At the r2SCAN on r2SCAN+rVV10 geometries level, a C atom (in C8H19N2OW; bonded to 3 H and C; one of 6 alike) of the adsorbed product of the step O-W(NtBu)2(NMe2)* + H2O → O-W(NtBu)2(OH)* + HNMe2 (earlier: W(NtBu)2(NMe2)2 binds at O-H and loses NMe2 as HNMe2) on OH-terminated amorphous InGaZnO4 (6.9 OH nm⁻²) (adsorbed at a surface density of 0.86 × 10¹⁴ per cm²) (remark: one small patch, and a learned potential made the glass; the surface is metastable, as it has a lower form; the product may have lower forms) shows a Bader charge of C (ground state) of 0.04 e, a Bader charge of C (with the core hole, counting its charge) of -1.08 e, an adsorbate's gain of Bader electrons with the core hole (which overstates the charge transfer) of 0.15 and a range of the initial-state C 1s shifts over the like atoms (highest less lowest) of 0.33 eV.

According to r2SCAN on r2SCAN+rVV10 geometries, a C atom (in C4H13HfO4; bonded to 3 H and O; C-O 1.44 Å) of reacted Hf(OMe)4 (turned into C4H13HfO4 (with H from the slab, on O)) on a-SiO2 carrying 2.1 trimethylsilyloxy groups and 2.1 OH per square nanometre (adsorbed at a surface density of 0.69 × 10¹⁴ per cm²) (remark: one small patch, and a learned potential made the glass; the surface is metastable, as it has a lower form; other products may be lower) has a Bader charge of C (ground state) of 0.45 e, a Bader charge of C (with the core hole, counting its charge) of -0.61 e and an adsorbate's gain of Bader electrons with the core hole (which overstates the charge transfer) of 0.09.

At the DFT-r2SCAN level, Al on B's site next to C on B's site in h-BN (P63/mmc) (at the measured lattice, charge +1, atom: C with 3 N at 1.33 to 1.39 Å, part of the defect) shows a Bader charge of C (ground state) of 1.67 e.

According to r2SCAN on r2SCAN+rVV10 geometries, a C atom (bonded to 2 H, C and Al; one of 3 alike) of intact adsorbed AlEt3 on clean (100) surface of MgO (adsorbed at a surface density of 0.71 × 10¹⁴ per cm²) has a Bader charge of C (ground state) of -0.65 e, a Bader charge of C (with the core hole, counting its charge) of -1.29 e, an adsorbate's gain of Bader electrons with the core hole (which overstates the charge transfer) of 0.11 and a range of the initial-state C 1s shifts over the like atoms (highest less lowest) of 0.06 eV.

At the r2SCAN on r2SCAN+rVV10 geometries level, a C atom (in C4H10N; bonded to 2 H, N and C; one of 2 alike) of the adsorbed product of the step SiH2(NEt2)2 → SiH2(NEt2)* + NEt2* on bare wurtzite ZnO(10-10) (coverage 0.75 per nm²) (remark: the product may have lower forms) shows a Bader charge of C (ground state) of 0.37 e, a Bader charge of C (with the core hole, counting its charge) of -0.73 e, an adsorbate's gain of Bader electrons with the core hole (which overstates the charge transfer) of 0.22 and a range of the initial-state C 1s shifts over the like atoms (highest less lowest) of 0.32 eV.

At the r2SCAN on r2SCAN+rVV10 geometries level, a C atom (in C2H5Ga; bonded to 3 H and C) of reacted GaEt3 (split into C2H5Ga (on Pt) and 2 × C2H5 (on Pt)) on clean Pt(111) (adsorbed at a surface density of 0.94 × 10¹⁴ per cm²) (remark: other products may be lower; a charge-transfer final state, so the main line may lie higher) shows a Bader charge of C (with the core hole, counting its charge) of -1.10 e and an adsorbate's gain of Bader electrons with the core hole (which overstates the charge transfer) of 0.62.

According to DFT-r2SCAN, an extra C atom in amorphous Ti35Al15N50 (in one cell, at the most stable site, with nearby atoms Al 1.91, Ti 2.04, Ti 2.07, Ti 2.14, Ti 2.32 Å away) (remark: a most stable site has a host atom moved to another place, and a lower one may have been missed; a learned potential made the glass) has a Bader charge of C of -2.14 e, a rough partial volume of C of 7.0 Å³, a change in the cell's magnetic moment on adding C of -0.68 μB and a largest displacement of a host atom (one of N) of 2.35 Å.

At the r2SCAN on r2SCAN+rVV10 geometries level, a C atom (in C5HF6O2, which has no bond to the surface; bonded to H and 2 C) of reacted hexafluoroacetylacetone (enol) (split into C5HF6O2 (with no bond to the surface) and H (on O)) on GaN(0001), with OH on three in four of the top Ga atoms and H2O on the rest (coverage 0.95 per nm²) (remark: the slab has an unscreened polarization field; the surface is metastable, as it has a lower form; other products may be lower) shows a Bader charge of C (ground state) of 0.04 e, a Bader charge of C (with the core hole, counting its charge) of -1.23 e and an adsorbate's gain of Bader electrons with the core hole (which overstates the charge transfer) of 0.10.

At the DFT-r2SCAN level, an added C atom (bonded to 5 Mo at 1.97 to 2.18 Å; in the electrode's outer plane) at interstitial C (in the electrode's outer plane) in a stack of Mo(110)/a-Al2O3/Mo(110) (+6.2 O/nm²) (remark: one small model of the interface; the stack has a lower, rebuilt form; includes a wider rearrangement of the stack) shows a Bader charge of C (ground state) of -1.47 e.

At the r2SCAN on r2SCAN+rVV10 geometries level, a C atom (bonded to H and 2 C; one of 3 alike) of intact adsorbed MgCp2 on monoclinic HfO2 (-111) surface after fluorination (18.3 × 10¹⁴ F atoms/cm²) (adsorbed at a surface density of 0.76 × 10¹⁴ per cm²) (remark: the surface is metastable, as it has a lower form; partly dissociated, with a bond stretched by over 18%; a bond of the surface opens; less sure, as electrons probably drifted into a level that the hole pulls down) shows a Bader charge of C (with the core hole, counting its charge) of -1.18 e and an adsorbate's gain of Bader electrons with the core hole (which overstates the charge transfer) of 0.18.

At the r2SCAN on r2SCAN+rVV10 geometries level, a C atom (in C2H5Zn; bonded to 3 H and C) of the adsorbed product of the step O-H* + ZnEt2 → O-ZnEt* + C2H6 on rutile SnO2(110) bearing terminal and bridging OH at 4.7 and 4.7 nm⁻² respectively (adsorbed at a surface density of 0.78 × 10¹⁴ per cm²) (remark: the product may have lower forms) shows a Bader charge of C (ground state) of 0.05 e, a Bader charge of C (with the core hole, counting its charge) of -1.07 e and an adsorbate's gain of Bader electrons with the core hole (which overstates the charge transfer) of 0.12.

At the r2SCAN on r2SCAN+rVV10 geometries level, a C atom (bonded to H and 2 C, and to Ni of the surface) of intact adsorbed pyrrole on bare (010) surface of NiSi (space group Pnma, b < a and b < c) (adsorbed at a surface density of 0.89 × 10¹⁴ per cm²) (remark: the thin slab distorts; the surface is metastable, as it has a lower form) shows a Bader charge of C (ground state) of -0.05 e, a Bader charge of C (with the core hole, counting its charge) of -1.20 e and an adsorbate's gain of Bader electrons with the core hole (which overstates the charge transfer) of 0.81.

According to r2SCAN on r2SCAN+rVV10 geometries, a C atom (bonded to H and C, and to 3 Ru of the surface) of intact adsorbed dicobalt hexacarbonyl tert-butylacetylene on clean Ru(0001) (adsorbed at a surface density of 0.63 × 10¹⁴ per cm²) (remark: partly dissociated, with a bond stretched by over 18%) has a Bader charge of C (ground state) of -0.43 e, a Bader charge of C (with the core hole, counting its charge) of -1.10 e and an adsorbate's gain of Bader electrons with the core hole (which overstates the charge transfer) of 1.06.

According to r2SCAN on r2SCAN+rVV10 geometries, a C atom (in C4H10AlO; bonded to 3 H and C; one of 2 alike) of reacted AlMe2(OiPr) (split into C4H10AlClO (with Cl from the slab, with no bond to the surface) and CH3 (on Si)) on Si(111), with one Cl on each top Si atom (coverage 0.87 per nm²) (remark: other products may be lower) has a Bader charge of C (ground state) of -0.01 e, a Bader charge of C (with the core hole, counting its charge) of -1.11 e, an adsorbate's gain of Bader electrons with the core hole (which overstates the charge transfer) of 0.09 and a range of the initial-state C 1s shifts over the like atoms (highest less lowest) of 0.09 eV.

According to r2SCAN on r2SCAN+rVV10 geometries, a C atom (bonded to N and 3 C; one of 2 alike) of intact adsorbed SiH2(NHtBu)2 on bare Cu(111) (coverage 0.67 per nm²) (remark: a charge-transfer final state, so the main line may lie higher) has a Bader charge of C (with the core hole, counting its charge) of -0.68 e and an adsorbate's gain of Bader electrons with the core hole (which overstates the charge transfer) of 0.45.

According to r2SCAN on r2SCAN+rVV10 geometries, a C atom (in C6MoO6; bonded to O and Mo, and to 3 Ta of the surface; one of 4 alike) of reacted Mo(CO)6 (split into C5MoO5 (on Ta) and CO (on Ta)) on bare θ-TaN(0001), ending in Ta (adsorbed at a surface density of 1.12 × 10¹⁴ per cm²) (remark: the surface is metastable, as it has a lower form; other products may be lower) has a Bader charge of C (ground state) of -0.16 e, a Bader charge of C (with the core hole, counting its charge) of -0.70 e, an adsorbate's gain of Bader electrons with the core hole (which overstates the charge transfer) of 1.07 and a range of the initial-state C 1s shifts over the like atoms (highest less lowest) of 0.34 eV.